Relaxed structures from a DFT study of these cases:
- a Si dangling bond (backed by two O and one Si) with Sb in place of the Si near the interface of SiO2 on Si(001) (model 2)
- a Si dangling bond (backed by two O and one Si) near the interface of SiO2 on Si(001) (model 2)

They can include metastable forms and reference structures, such as a clean host or a free molecule. Learned potentials proposed many of the starting structures, and made any amorphous part.

A periodic cell (H5O84SbSi166, charge -2), relaxed in r2SCAN:
256
Lattice="12.1738 0 0 0 12.1738 0 0.0833 -0.0539 29.9199" pbc="T T T"
H 12.099 8.158 0.048
Si 9.059 6.935 0.224
Si 7.027 10.744 0.551
Si 4.096 5.238 0.678
O 7.852 7.939 0.653
Si 0.932 0.407 0.832
O 8.571 5.561 0.924
H 3.515 1.238 1.091
Si 10.061 3.01 1.1
O 3.848 6.79 1.058
Si 11.155 7.743 1.101
O 2.044 11.418 1.138
Si 4.903 1.753 1.223
Si 0.019 4.092 1.234
Si 10.913 11.638 1.263
Si 7.318 8.837 1.949
O 2.985 9.098 1.87
Si 6.14 0.048 2.224
Si 8.731 4.586 2.242
Si 1.137 2.329 2.306
Si 4.732 3.752 2.376
Si 3.538 7.651 2.419
Si 9.917 1.149 2.48
Si 12.056 6.064 2.473
Si 10.991 9.651 2.466
Si 2.511 10.559 2.457
Si 6.736 4.269 3.535
Si 5.588 8.001 3.503
Si 7.927 0.658 3.637
Si 9.027 9.184 3.622
Si 4.345 11.496 3.622
Si 2.96 2.996 3.693
Si 1.799 6.676 3.714
Si 10.265 5.461 3.821
Si 0.635 10.218 3.831
Si 11.641 1.811 3.88
Si 6.12 6.125 4.886
Si 3.678 1.161 4.985
Si 7.303 2.477 4.986
Si 9.648 7.35 5.05
Si 4.937 9.709 5.015
Si 8.492 10.991 5.017
Si 2.394 4.835 5.056
Si 0.047 12.103 5.137
Si 10.962 3.659 5.16
Si 1.219 8.431 5.178
Si 4.29 5.484 6.311
Si 1.891 0.563 6.427
Si 5.487 1.831 6.358
Si 9.104 3.031 6.428
Si 7.856 6.699 6.395
Si 3.103 9.096 6.409
Si 6.704 10.361 6.405
Si 10.333 11.536 6.413
Si 0.612 4.268 6.489
Si 11.503 7.885 6.451
Si 6.099 0.012 7.747
Si 4.879 3.665 7.724
Si 9.734 1.197 7.764
Si 1.246 2.397 7.775
Si 8.502 4.873 7.764
Si 12.149 6.089 7.825
Si 3.678 7.27 7.754
Si 7.282 8.529 7.764
Si 10.941 9.728 7.789
Si 2.479 10.92 7.782
Si 7.922 0.582 9.121
Si 11.576 1.783 9.121
Si 3.066 3.041 9.12
Si 6.687 4.253 9.129
Si 1.838 6.717 9.133
Si 5.467 7.919 9.133
Si 9.108 9.119 9.127
Si 0.62 10.337 9.122
Si 4.292 11.574 9.127
Si 10.318 5.464 9.154
Si 3.665 1.209 10.494
Si 7.289 2.393 10.47
Si 10.941 3.61 10.47
Si 2.447 4.874 10.467
Si 6.1 6.103 10.478
Si 9.727 7.317 10.498
Si 1.225 8.54 10.515
Si 4.876 9.758 10.491
Si 8.527 10.946 10.496
Si 12.188 12.139 10.515
Si 9.116 2.978 11.818
Si 0.599 4.256 11.797
Si 4.28 5.481 11.822
Si 1.851 0.571 11.872
Si 5.482 1.799 11.871
Si 7.911 6.735 11.862
Si 11.545 7.943 11.863
Si 3.048 9.187 11.864
Si 6.698 10.368 11.852
Si 10.359 11.508 11.874
Si 1.249 2.444 13.142
Si 8.502 4.835 13.11
Si 12.122 6.077 13.14
Si 3.7 7.335 13.14
Si 9.71 1.15 13.2
Si 4.909 3.666 13.194
Si 7.353 8.605 13.236
Si 10.977 9.721 13.324
Si 2.424 10.952 13.333
Si 6.031 12.13 13.268
Si 1.818 6.735 14.377
Si 11.591 1.803 14.451
Si 3.079 3.047 14.509
Si 10.268 5.449 14.484
Si 5.517 7.951 14.524
Si 7.873 0.542 14.589
Si 6.738 4.284 14.555
Si 9.147 9.16 14.717
Si 4.25 11.509 14.742
Si 0.603 10.343 14.756
Si 2.537 4.983 15.709
Si 10.948 3.606 15.783
Si 7.392 2.446 15.863
Si 6.355 6.215 15.853
Si 9.412 7.123 15.915
Si 12.14 0.133 16.005
Si 3.658 1.286 15.962
Si 1.185 8.352 15.96
Si 4.834 9.581 16.096
Si 8.501 11.013 16.127
O 7.874 6.66 16.467
Si 0.587 4.492 16.941
Si 4.216 6.04 17.054
Si 11.523 7.309 17.124
Si 5.542 2.022 17.196
Si 9.345 2.594 17.193
Si 10.1 0.272 17.258
Si 1.778 0.899 17.327
Si 3.219 8.22 17.3
Si 6.723 10.046 17.461
O 12.126 5.864 17.622
O 5.29 3.381 18.058
H 2.146 11.962 18.243
O 5.966 0.944 18.338
Si 1.416 2.978 18.476
O 11.482 8.166 18.511
O 9.133 3.36 18.664
Si 4.212 4.396 18.712
O 3.015 8.509 18.924
O 2.849 3.561 19.017
Si 5.993 11.65 18.976
O 9.883 10.126 19.218
Si 10.474 11.628 19.409
O 6.219 6.941 19.506
O 9.032 7.708 19.471
Si 10.359 8.621 19.556
O 4.526 11.346 19.617
Sb 7.27 8.602 19.728
O 0.428 2.891 19.77
O 12.041 11.64 19.889
O 4.758 4.846 20.174
O 7.059 11.666 20.221
Si 8.89 3.188 20.254
O 7.873 1.96 20.511
Si 2.969 8.302 20.527
O 9.629 0.047 20.669
Si 5.336 6.263 20.686
O 2.32 0.003 20.801
Si 8.096 0.444 21.015
O 10.29 2.855 20.992
O 8.234 4.474 20.998
O 1.492 7.858 21.005
O 11.093 8.717 20.989
Si 3.653 11.257 20.967
O 4.083 7.241 21.051
Si 11.881 2.727 21.192
O 3.264 9.72 21.238
Si 0.746 12.079 21.187
O 0.166 1.292 21.78
O 11.699 6.379 21.832
Si 0.07 7.898 21.765
O 6.259 5.909 21.987
O 4.552 11.735 22.218
O 0.129 3.842 22.27
Si 7.334 4.74 22.33
O 0.675 10.965 22.333
H 7.885 0.303 22.459
O 6.622 3.347 22.778
Si 12.006 5.265 22.948
O 0.152 8.608 23.232
O 8.242 5.204 23.599
Si 12.235 10.189 23.59
O 1.15 5.764 23.72
Si 4.592 -0.009 23.768
O 4.953 1.557 23.788
O 10.716 10.72 23.796
O 10.815 5.257 24.023
Si 6.119 2.605 24.126
O 3.138 11.889 24.422
Si 9.421 4.759 24.623
O 5.708 11.366 24.604
O 9.53 3.142 24.72
O 8.206 10.622 24.761
O 7.321 1.802 24.873
O 0.958 10.489 24.911
O 3.245 5.2 25.003
O 5.612 6.337 24.968
O 6.328 8.857 24.951
Si 9.727 11.069 25.03
O 5.503 3.73 25.095
O 9.671 0.511 25.237
Si 1.661 5.388 25.191
Si 6.727 10.373 25.346
Si 8.836 1.885 25.459
Si 4.747 5.081 25.508
Si 2.392 10.964 25.512
O 0.985 3.963 25.61
Si 6.056 7.585 25.891
O 3.318 9.692 25.886
O 9.206 5.427 26.084
O 1.297 6.611 26.194
O 10.299 10.149 26.226
O 2.929 2.469 26.573
O 7.395 7.231 26.722
O 0.471 1.541 26.809
Si 1.386 2.903 26.78
O 4.867 7.898 26.939
O 2.172 11.748 26.903
O 8.795 2.221 27.031
O 6.67 10.528 26.971
O 4.722 5.148 27.122
H 3.629 2.631 27.216
Si 8.282 6.004 27.288
Si 3.74 8.989 27.296
O 12.027 8.492 27.486
Si 1.098 7.418 27.592
Si 11.129 9.861 27.575
Si 0.91 0.221 27.68
O 7.294 4.801 27.758
O 12.011 11.199 27.826
O 2.433 8.285 27.932
O 5.426 2.907 28.083
O 5.518 0.291 28.249
O 1.125 3.684 28.15
Si 5.761 4.498 28.165
O 4.425 10.053 28.315
Si 5.848 10.864 28.366
O 9.277 0.136 28.496
Si 8.887 1.708 28.549
O 9.155 6.572 28.527
O 0.917 6.265 28.725
O 10.009 9.778 28.762
Si 5.864 1.664 29.052
O 1.265 0.737 29.171
O 7.46 1.827 29.29
Si 1.303 4.775 29.313
O 9.895 2.634 29.4
O 5.484 5.125 29.615
Si 9.393 11.083 29.6
O 2.883 4.716 29.732

A periodic cell (H5O84SbSi166, charge -1, net moment 1 μB), relaxed in r2SCAN:
256
Lattice="12.1738 0 0 0 12.1738 0 0.0833 -0.0539 29.9199" pbc="T T T"
H 12.114 8.167 0.054
Si 9.066 6.939 0.218
Si 7.029 10.741 0.548
Si 4.103 5.241 0.676
O 7.854 7.932 0.662
Si 0.935 0.405 0.829
O 8.592 5.563 0.926
H 3.523 1.232 1.108
Si 10.063 3.007 1.103
O 3.859 6.793 1.06
Si 11.162 7.747 1.098
O 2.047 11.418 1.142
Si 4.91 1.754 1.225
Si 0.023 4.092 1.231
Si 10.913 11.639 1.267
Si 7.319 8.836 1.948
O 2.989 9.098 1.878
Si 6.146 0.048 2.221
Si 8.735 4.587 2.241
Si 1.137 2.33 2.306
Si 4.736 3.754 2.376
Si 3.542 7.65 2.418
Si 9.921 1.147 2.487
Si 12.058 6.065 2.47
Si 10.994 9.65 2.469
Si 2.514 10.56 2.458
Si 6.739 4.271 3.537
Si 5.59 8 3.507
Si 7.929 0.658 3.64
Si 9.031 9.185 3.624
Si 4.351 11.496 3.621
Si 2.96 2.999 3.689
Si 1.8 6.676 3.711
Si 10.271 5.46 3.823
Si 0.638 10.219 3.832
Si 11.646 1.811 3.882
Si 6.126 6.125 4.893
Si 3.68 1.161 4.983
Si 7.307 2.477 4.99
Si 9.646 7.35 5.049
Si 4.94 9.711 5.018
Si 8.494 10.991 5.02
Si 2.394 4.837 5.055
Si 0.05 12.104 5.136
Si 10.968 3.658 5.161
Si 1.223 8.43 5.176
Si 4.292 5.483 6.312
Si 1.895 0.563 6.425
Si 5.489 1.831 6.357
Si 9.109 3.033 6.428
Si 7.858 6.701 6.401
Si 11.504 7.887 6.444
Si 3.105 9.095 6.409
Si 6.706 10.36 6.408
Si 10.336 11.538 6.411
Si 0.616 4.27 6.489
Si 6.1 0.013 7.745
Si 4.881 3.663 7.722
Si 9.737 1.196 7.765
Si 1.249 2.399 7.775
Si 8.503 4.874 7.765
Si 12.148 6.09 7.823
Si 3.68 7.271 7.752
Si 7.282 8.53 7.768
Si 10.941 9.728 7.788
Si 2.483 10.921 7.781
Si 7.923 0.585 9.119
Si 11.58 1.783 9.12
Si 3.067 3.042 9.119
Si 6.689 4.253 9.128
Si 1.837 6.717 9.129
Si 5.467 7.919 9.134
Si 9.109 9.12 9.129
Si 0.622 10.336 9.12
Si 4.294 11.575 9.126
Si 10.319 5.465 9.155
Si 3.667 1.21 10.495
Si 7.29 2.395 10.47
Si 10.943 3.608 10.467
Si 2.445 4.875 10.465
Si 6.101 6.102 10.478
Si 9.727 7.317 10.497
Si 1.226 8.538 10.513
Si 4.875 9.759 10.492
Si 8.527 10.947 10.495
Si 12.191 12.139 10.512
Si 9.117 2.978 11.817
Si 0.599 4.256 11.795
Si 4.28 5.482 11.82
Si 6.698 10.369 11.85
Si 1.853 0.574 11.872
Si 5.483 1.8 11.871
Si 7.91 6.735 11.861
Si 11.546 7.942 11.86
Si 3.047 9.189 11.866
Si 10.362 11.508 11.873
Si 1.247 2.446 13.143
Si 8.5 4.835 13.11
Si 12.123 6.076 13.139
Si 3.698 7.336 13.139
Si 9.713 1.15 13.2
Si 4.907 3.665 13.19
Si 7.351 8.604 13.232
Si 10.977 9.722 13.323
Si 2.423 10.953 13.336
Si 6.032 12.132 13.264
Si 1.815 6.737 14.375
Si 11.593 1.802 14.453
Si 3.078 3.049 14.506
Si 10.268 5.446 14.482
Si 5.516 7.955 14.522
Si 7.874 0.541 14.584
Si 6.738 4.28 14.552
Si 9.141 9.165 14.714
Si 4.252 11.513 14.739
Si 0.599 10.345 14.757
Si 2.541 4.988 15.706
Si 10.956 3.607 15.781
Si 6.353 6.214 15.849
Si 7.395 2.444 15.864
Si 9.409 7.126 15.909
Si 12.138 0.134 16.008
Si 3.656 1.288 15.959
Si 1.18 8.352 15.959
Si 4.83 9.582 16.098
Si 8.498 11.015 16.129
O 7.872 6.662 16.456
Si 0.594 4.491 16.945
Si 4.215 6.045 17.059
Si 11.522 7.307 17.127
Si 5.54 2.022 17.196
Si 9.349 2.599 17.195
Si 10.1 0.271 17.262
Si 1.779 0.895 17.328
Si 3.211 8.225 17.307
Si 6.719 10.053 17.463
O 12.124 5.861 17.618
O 5.293 3.395 18.035
H 2.149 11.951 18.233
O 5.946 0.946 18.342
Si 1.418 2.973 18.481
O 11.481 8.166 18.509
O 9.134 3.369 18.659
Si 4.214 4.394 18.711
O 3.012 8.511 18.926
O 2.856 3.551 19.01
Si 5.983 11.653 18.984
O 9.878 10.122 19.21
Si 10.468 11.623 19.415
O 6.213 6.944 19.503
O 9.03 7.705 19.454
Si 10.357 8.619 19.555
O 4.518 11.335 19.616
Sb 7.271 8.598 19.722
O 0.429 2.891 19.77
O 12.035 11.64 19.887
O 4.763 4.843 20.169
O 7.051 11.669 20.223
Si 8.89 3.19 20.25
O 7.872 1.96 20.49
Si 2.963 8.3 20.532
O 9.62 0.04 20.672
Si 5.334 6.261 20.688
O 2.314 -0.003 20.795
Si 8.089 0.449 21.015
O 10.289 2.849 20.983
O 8.233 4.474 20.996
O 4.077 7.235 21.047
O 1.484 7.857 21.001
O 11.087 8.715 20.987
Si 3.647 11.253 20.971
Si 11.879 2.726 21.193
O 3.261 9.715 21.244
Si 0.741 12.075 21.188
O 0.164 1.29 21.777
O 11.694 6.378 21.831
Si 0.064 7.897 21.766
O 6.259 5.907 21.985
O 4.548 11.737 22.217
O 0.124 3.842 22.267
Si 7.335 4.739 22.331
O 0.668 10.962 22.332
H 7.875 0.323 22.459
O 6.626 3.343 22.778
Si 12.004 5.265 22.948
O 0.147 8.607 23.231
O 8.241 5.205 23.598
Si 12.231 10.187 23.593
O 1.149 5.763 23.718
Si 4.589 -0.008 23.769
O 4.952 1.558 23.788
O 10.713 10.72 23.801
O 10.814 5.256 24.024
Si 6.118 2.604 24.127
O 3.135 11.889 24.422
Si 9.42 4.759 24.623
O 5.705 11.367 24.604
O 9.527 3.143 24.721
O 8.204 10.624 24.764
O 7.318 1.801 24.879
O 0.956 10.486 24.912
O 3.242 5.198 25.008
O 5.609 6.339 24.968
O 6.325 8.859 24.953
Si 9.724 11.071 25.034
O 5.503 3.732 25.094
O 9.669 0.512 25.244
Si 1.658 5.387 25.19
Si 6.724 10.374 25.345
Si 8.833 1.886 25.46
Si 4.746 5.081 25.507
Si 2.39 10.964 25.511
O 0.98 3.962 25.611
Si 6.054 7.586 25.892
O 3.318 9.693 25.89
O 9.206 5.429 26.084
O 1.292 6.608 26.195
O 10.296 10.151 26.232
O 2.926 2.459 26.562
O 7.392 7.233 26.724
O 0.464 1.541 26.814
Si 1.385 2.899 26.775
O 4.867 7.898 26.943
O 2.168 11.747 26.904
O 8.793 2.223 27.035
O 6.667 10.53 26.973
O 4.723 5.147 27.123
H 3.628 2.628 27.201
Si 8.283 6.007 27.284
Si 3.738 8.986 27.297
O 12.024 8.49 27.491
Si 1.097 7.417 27.59
Si 11.129 9.859 27.577
Si 0.907 0.22 27.679
O 7.3 4.802 27.763
O 12.009 11.198 27.837
O 2.431 8.283 27.934
O 5.431 2.906 28.084
O 1.139 3.68 28.151
Si 5.766 4.499 28.162
O 5.513 0.288 28.262
O 4.422 10.049 28.322
Si 5.841 10.86 28.363
O 9.283 0.138 28.5
O 9.157 6.576 28.526
Si 8.886 1.709 28.55
O 0.917 6.264 28.728
O 10.011 9.776 28.769
Si 5.866 1.665 29.051
O 1.266 0.736 29.172
O 7.461 1.819 29.298
Si 1.308 4.775 29.308
O 9.89 2.635 29.408
O 5.488 5.121 29.616
Si 9.396 11.083 29.597
O 2.883 4.716 29.746

A periodic cell (H5O84SbSi166), relaxed in r2SCAN:
256
Lattice="12.1738 0 0 0 12.1738 0 0.0833 -0.0539 29.9199" pbc="T T T"
H 12.126 8.178 0.052
Si 9.069 6.948 0.204
Si 7.03 10.746 0.536
Si 4.107 5.249 0.665
O 7.852 7.931 0.66
Si 0.934 0.409 0.817
O 8.606 5.572 0.923
H 3.526 1.232 1.12
Si 10.061 3.009 1.097
O 3.866 6.801 1.054
Si 11.165 7.756 1.086
O 2.046 11.424 1.139
Si 4.912 1.76 1.219
Si 0.024 4.097 1.218
Si 10.911 11.644 1.26
Si 7.317 8.841 1.936
O 2.986 9.102 1.881
Si 6.148 0.053 2.21
Si 8.734 4.593 2.231
Si 1.134 2.336 2.296
Si 4.737 3.76 2.367
Si 3.541 7.652 2.41
Si 9.921 1.15 2.484
Si 12.056 6.07 2.459
Si 10.995 9.654 2.463
Si 2.514 10.566 2.452
Si 6.738 4.277 3.532
Si 5.587 8.003 3.503
Si 7.928 0.663 3.634
Si 9.032 9.19 3.617
Si 4.353 11.499 3.612
Si 2.957 3.008 3.678
Si 1.796 6.679 3.7
Si 10.274 5.463 3.818
Si 0.637 10.225 3.825
Si 11.648 1.815 3.875
Si 6.128 6.13 4.893
Si 3.677 1.166 4.973
Si 7.307 2.482 4.987
Si 2.391 4.842 5.047
Si 9.639 7.354 5.041
Si 4.939 9.717 5.014
Si 8.491 10.996 5.015
Si 0.049 12.109 5.128
Si 10.971 3.659 5.154
Si 1.223 8.434 5.165
Si 5.486 1.835 6.348
Si 4.29 5.485 6.305
Si 1.894 0.567 6.416
Si 9.11 3.039 6.421
Si 7.855 6.708 6.4
Si 11.501 7.893 6.429
Si 3.103 9.098 6.401
Si 6.704 10.364 6.403
Si 10.334 11.544 6.401
Si 0.616 4.276 6.482
Si 6.095 0.018 7.737
Si 4.88 3.666 7.713
Si 3.679 7.276 7.744
Si 9.736 1.199 7.758
Si 1.248 2.405 7.767
Si 8.5 4.878 7.759
Si 12.142 6.096 7.814
Si 7.279 8.535 7.766
Si 10.937 9.733 7.779
Si 2.484 10.925 7.773
Si 7.919 0.592 9.111
Si 11.58 1.787 9.113
Si 3.065 3.046 9.111
Si 6.687 4.257 9.12
Si 10.317 5.47 9.149
Si 1.832 6.72 9.119
Si 5.464 7.923 9.13
Si 9.107 9.125 9.123
Si 0.62 10.338 9.111
Si 4.292 11.579 9.12
Si 3.667 1.214 10.489
Si 7.288 2.401 10.464
Si 10.943 3.611 10.458
Si 2.441 4.881 10.456
Si 6.101 6.105 10.472
Si 9.723 7.322 10.489
Si 1.224 8.541 10.503
Si 4.87 9.763 10.488
Si 8.524 10.952 10.488
Si 12.191 12.142 10.503
Si 9.116 2.982 11.81
Si 0.597 4.26 11.787
Si 4.276 5.488 11.811
Si 6.695 10.373 11.842
Si 1.853 0.58 11.865
Si 5.482 1.805 11.865
Si 7.907 6.738 11.854
Si 11.543 7.944 11.85
Si 3.043 9.193 11.861
Si 10.361 11.512 11.864
Si 1.245 2.451 13.137
Si 8.498 4.84 13.103
Si 12.122 6.079 13.134
Si 3.694 7.341 13.132
Si 9.714 1.154 13.193
Si 4.904 3.668 13.18
Si 7.348 8.607 13.224
Si 10.975 9.726 13.316
Si 2.421 10.958 13.333
Si 6.031 12.137 13.255
Si 11.593 1.804 14.447
Si 1.813 6.741 14.369
Si 3.076 3.054 14.498
Si 6.737 4.282 14.542
Si 10.268 5.448 14.475
Si 5.513 7.962 14.515
Si 7.874 0.544 14.573
Si 9.136 9.172 14.705
Si 4.253 11.518 14.731
Si 0.595 10.35 14.752
Si 2.544 4.994 15.699
Si 10.961 3.609 15.774
Si 6.351 6.216 15.84
Si 7.398 2.446 15.855
Si 9.406 7.132 15.899
Si 12.136 0.139 16.004
Si 3.655 1.293 15.952
Si 1.176 8.356 15.953
Si 4.829 9.587 16.093
Si 8.495 11.019 16.123
O 7.871 6.665 16.44
Si 0.6 4.491 16.942
Si 4.215 6.051 17.056
Si 11.521 7.309 17.125
Si 5.543 2.025 17.189
Si 9.351 2.604 17.19
Si 10.101 0.272 17.259
Si 1.778 0.895 17.323
Si 3.208 8.232 17.306
Si 6.718 10.059 17.46
O 12.122 5.861 17.605
O 5.303 3.406 18.014
H 2.148 11.943 18.219
O 5.946 0.951 18.334
Si 1.424 2.972 18.481
O 11.48 8.166 18.503
O 9.135 3.373 18.649
Si 4.222 4.395 18.705
O 3.016 8.516 18.921
O 2.868 3.545 18.994
Si 5.984 11.659 18.982
O 9.88 10.125 19.198
O 9.027 7.71 19.439
Si 10.469 11.624 19.416
O 6.209 6.951 19.493
Si 10.356 8.621 19.549
O 4.52 11.339 19.61
Sb 7.271 8.6 19.719
O 0.439 2.896 19.767
O 12.037 11.645 19.878
Si 8.893 3.193 20.244
O 4.77 4.843 20.16
O 7.056 11.671 20.214
O 7.875 1.961 20.477
Si 2.964 8.304 20.531
O 9.621 0.04 20.671
Si 5.335 6.264 20.682
O 2.315 -0.004 20.785
Si 8.09 0.454 21.012
O 10.294 2.847 20.968
O 8.237 4.476 20.989
O 4.075 7.232 21.039
O 1.482 7.869 20.991
O 11.083 8.716 20.981
Si 3.65 11.257 20.968
Si 11.883 2.727 21.19
O 3.273 9.717 21.24
Si 0.744 12.076 21.182
O 0.167 1.291 21.771
O 11.699 6.379 21.82
Si 0.063 7.9 21.761
O 6.265 5.913 21.974
O 4.552 11.747 22.21
O 0.123 3.844 22.264
Si 7.338 4.742 22.325
O 0.669 10.96 22.323
H 7.871 0.33 22.455
O 6.626 3.348 22.768
Si 12.007 5.269 22.942
O 0.144 8.608 23.226
O 8.244 5.208 23.591
Si 12.231 10.189 23.587
O 1.153 5.766 23.709
Si 4.59 0 23.764
O 4.952 1.566 23.785
O 10.714 10.725 23.795
O 10.817 5.264 24.017
Si 6.121 2.61 24.119
O 3.135 11.892 24.413
Si 9.424 4.764 24.616
O 5.706 11.375 24.6
O 9.533 3.148 24.718
O 8.205 10.632 24.762
O 7.322 1.806 24.867
O 6.326 8.867 24.949
O 0.957 10.488 24.906
O 3.242 5.192 25.004
O 5.605 6.348 24.957
Si 9.727 11.078 25.029
O 5.514 3.74 25.09
O 9.674 0.518 25.242
Si 1.658 5.387 25.181
Si 6.725 10.382 25.339
Si 8.836 1.891 25.452
Si 4.748 5.086 25.498
Si 2.391 10.967 25.502
O 0.975 3.966 25.605
Si 6.053 7.591 25.883
O 3.319 9.697 25.885
O 9.21 5.434 26.078
O 1.294 6.609 26.188
O 10.298 10.159 26.228
O 2.924 2.454 26.545
O 7.39 7.234 26.716
O 0.46 1.544 26.811
Si 1.386 2.9 26.763
O 4.868 7.902 26.939
O 2.167 11.751 26.896
O 8.788 2.229 27.028
O 6.666 10.538 26.969
O 4.729 5.153 27.115
H 3.629 2.632 27.177
Si 8.284 6.011 27.273
Si 3.737 8.988 27.289
O 12.024 8.491 27.488
Si 1.098 7.419 27.58
Si 11.132 9.862 27.569
Si 0.908 0.222 27.67
O 7.307 4.805 27.763
O 12.011 11.199 27.841
O 2.431 8.284 27.929
O 5.433 2.911 28.079
O 1.152 3.679 28.144
Si 5.771 4.504 28.152
O 5.503 0.29 28.263
O 4.419 10.049 28.321
Si 5.834 10.864 28.352
O 9.289 0.145 28.495
Si 8.882 1.713 28.54
O 9.158 6.585 28.517
O 0.918 6.268 28.724
O 10.014 9.778 28.766
Si 5.865 1.669 29.041
O 1.268 0.741 29.166
O 7.459 1.811 29.296
Si 1.312 4.779 29.295
O 9.88 2.642 29.407
O 5.492 5.124 29.609
Si 9.398 11.087 29.584
O 2.882 4.72 29.751
